DFT results

Compound & Space group & Method & Remark & Energy of formation [eV per atom] \\
\hline
Ti2CoCu & P4/mmm & DFT-PBEsol & - & -0.22 \\
orthorhombic Na2HgGeO4 & Pmm2 & SCAN & doubtful: it includes the strain energy of another functional's geometry & -1.29 \\
cubic ordered Sc0.75In0.25N & Pm-3m & DFT-PBEsol & - & -1.72 \\
monoclinic Bi5Sb3Te12 & Pm & PET-OMAD-S (machine-learned potential) & - & -0.15 \\
cubic perovskite strontium lithium hydride & - & LAK & - & -0.61 \\
rhombohedral CrFeO3 & R3c & DFT-PBE & - & -1.63 \\
monoclinic Cu2PbZrTe4 & Pm & DFT-PBE & doubtful: it includes the strain energy of another functional's geometry & -0.35 \\
Sc4Al3N7 & Cm & DFT-PBEsol & - & -1.68 \\
rhombohedral Ge2BiSb3Te8 & R3m & DFT-PBE & - & 0.00 \\
KLiTaNbO6 & R3 & DFT-PBEsol & - & -2.67 \\
trigonal Pb2Mo3C3Sn2 & P3m1 & DFT-r2SCAN & doubtful: it includes the strain energy of another functional's geometry & 0.43 \\
orthorhombic LuFePt & Imma & PET-OMat-S (machine-learned potential) & - & -0.74 \\
CoPtPd2Si4 & Pm & PET-OMat-S (machine-learned potential) & - & -0.56 \\
monoclinic PtGe4Se2Te3 & Cm & LAK & doubtful: it includes the strain energy of another functional's geometry & 0.09 \\
tetragonal ordered Ba0.5Sr0.5Hf0.5Zr0.5O3 & P4/nmm & DFT-PBE & doubtful: it includes the strain energy of another functional's geometry & -3.32 \\
trigonal VZr7N8 & P-3m1 & SevenNet-0 (machine-learned potential) & - & -1.28 \\